Compound; Case; Method; Remark; Stable charge state with the Fermi level at the VBM of orthorhombic Hf0.5Zr0.5O2 [e]; Lowest-energy charge state with the Fermi level at the conduction-band minimum of orthorhombic Hf0.5Zr0.5O2 [e]
V_O–2H complex near the o-Hf0.5Zr0.5O2(100)/a-SiO2 interface; 3.0 Å into the orthorhombic Hf0.5Zr0.5O2 from interface 1; HSE06; "one site in one model; shallow levels aren't counted; the passivant doesn't stay bonded at the defect; a nearby site is lower; a lower state of another sort isn't counted; its depth differs with its charge"; 4; -2